La4BiAsSe2 (P2/m); r²SCAN+rVV10; interband ε2 (0.5 eV) 13; interband ε2 (0.75 eV) 5.8; interband ε2 (1 eV) 2.7; interband ε2 (1.25 eV) 1.4; interband ε2 (1.5 eV) 1.2; interband ε2 (2 eV) 4.3
CuNi2Sc2 (P4/mbm); DFT (r2SCAN); interband ε2 (0.5 eV) 78; interband ε2 (0.75 eV) 48; interband ε2 (1 eV) 32; interband ε2 (1.25 eV) 26; interband ε2 (1.5 eV) 24; interband ε2 (2 eV) 21